Simulation summary

Crystal  Symmetry  Case  Theory  Remark  Result
2H-NbSe<sub>2</sub>  -  Sc dopant on a Nb site (Sc<sub>Nb</sub>), 12.5% Sc doping  optB88-vdW  doubtful: the cells may differ in a second way, such as a distortion that only some of them made, so their differences needn't come from the stated change  DOS within ~0.4 eV of E<sub>F</sub> 0.607 states/eV per atom
scandium palladium telluride Sc<sub>2</sub>Pd<sub>9</sub>Te  #123  -  r²SCAN  -  DOS within ~0.4 eV of E<sub>F</sub> 0.600 states/eV per atom
zirconium titanium nitride Zr<sub>4</sub>TiN<sub>5</sub>  #87  neutral vacancy on the Zr sublattice (V<sub>Zr</sub>), supercell of 30 atoms  r²SCAN  -  DOS within ~0.4 eV of E<sub>F</sub> 0.271 states/eV per atom
TaPd<sub>3</sub> intermetallic  #11  -  HSE06  -  DOS within ~0.4 eV of E<sub>F</sub> 0.326 states/eV per atom
Ti3Ir2Ge3  P-62m  -  MS-PBEl  -  DOS within ~0.4 eV of E<sub>F</sub> 0.580 states/eV per atom
magnesium yttrium copper silicide Mg<sub>3</sub>Y<sub>3</sub>CuSi<sub>2</sub>  #189  La dopant on an Y site (La<sub>Y</sub>), 1 of 9 replaced  r²SCAN  -  DOS within ~0.4 eV of E<sub>F</sub> 0.339 states/eV per atom
Y4SiPTe2  No. 10  neutral antisite P on the Si sublattice, 32-atom supercell  HSE06  -  DOS within ~0.4 eV of E<sub>F</sub> 0.272 states/eV per atom
TiMoSeTe<sub>3</sub>  #2  -  rVV10  -  DOS within ~0.4 eV of E<sub>F</sub> 0.708 states/eV per atom
In<sub>4</sub>Ga<sub>2</sub>N<sub>3</sub>As<sub>3</sub>  #156  -  HISS  -  DOS within ~0.4 eV of E<sub>F</sub> 0.082 states/eV per atom
scandium palladium sulfide ScPd<sub>5</sub>S  #123  neutral Sc on the Pd site (Sc<sub>Pd</sub>) (12-fold site), supercell of 28 atoms  PBEsol  -  DOS within ~0.4 eV of E<sub>F</sub> 0.433 states/eV per atom
titanium cobalt germanide Ti<sub>4</sub>Co<sub>7</sub>Ge<sub>6</sub>  #229  Al dopant on a Ge site (Al<sub>Ge</sub>), 1 of 12 replaced  HSE06  -  DOS within ~0.4 eV of E<sub>F</sub> 0.546 states/eV per atom
TaIr<sub>2</sub> intermetallic  #62  -  r²SCAN  -  DOS within ~0.4 eV of E<sub>F</sub> 0.503 states/eV per atom
L21 MnCo<sub>2</sub>Si  -  Ca dopant on a Mn site (Ca<sub>Mn</sub>), 1 of 8 replaced  r²SCAN  -  DOS within ~0.4 eV of E<sub>F</sub> 0.324 states/eV per atom; spin polarization near E<sub>F</sub> 79.49 %; total magnetic moment per cell 35 μB; largest local magnetic moment (spin contribution) 3.230 μB
Nb<sub>3</sub>Ni intermetallic  #223  Pt dopant on a Ni site (Pt<sub>Ni</sub>), 1 of 8 replaced  r2SCAN+rVV10  -  DOS within ~0.4 eV of E<sub>F</sub> 1.070 states/eV per atom
Ti5Se4  I4/m  Cr substituting for Ti (7-fold site), 1 in 15  r2SCAN+rVV10  -  DOS within ~0.4 eV of E<sub>F</sub> 0.677 states/eV per atom
Chevrel-phase SrMo<sub>6</sub>S<sub>8</sub>  -  -  OFR2  -  DOS within ~0.4 eV of E<sub>F</sub> 0.523 states/eV per atom
TaNiRh intermetallic  #5  -  vdW-DF2  -  DOS within ~0.4 eV of E<sub>F</sub> 0.684 states/eV per atom
scandium bismuth oxide Sc<sub>2</sub>BiO  #129  neutral interstitial O (O<sub>i</sub>), supercell of 32 atoms  r²SCAN  -  DOS within ~0.4 eV of E<sub>F</sub> 0.384 states/eV per atom
W2Rh3Co3  P-6m2  -  PBEsol  -  DOS within ~0.4 eV of E<sub>F</sub> 0.750 states/eV per atom; spin polarization near E<sub>F</sub> -4.19 %; largest local magnetic moment (spin contribution) 0.550 μB
Fe4Co5Ni7  P2/m  -  r2SCAN+rVV10  -  DOS within ~0.4 eV of E<sub>F</sub> 0.642 states/eV per atom; spin polarization near E<sub>F</sub> -59.12 %; largest local magnetic moment (spin contribution) 3.078 μB
LaNi2Al5  Immm  Zn substituting for Ni, 1 in 8  PBEsol  -  DOS within ~0.4 eV of E<sub>F</sub> 0.345 states/eV per atom
alpha-TiCu<sub>4</sub>  -  -  r²SCAN  -  DOS within ~0.4 eV of E<sub>F</sub> 0.523 states/eV per atom
In<sub>3</sub>Al<sub>2</sub>N<sub>4</sub>As  #8  Pb dopant on an Al site (Pb<sub>Al</sub>) (next to 1 N), 1 of 6 replaced  HSEsol  -  DOS within ~0.4 eV of E<sub>F</sub> 0.083 states/eV per atom
niobium nickel silicide NbNi<sub>9</sub>Si<sub>2</sub>  #123  -  BLYP  -  DOS within ~0.4 eV of E<sub>F</sub> 0.527 states/eV per atom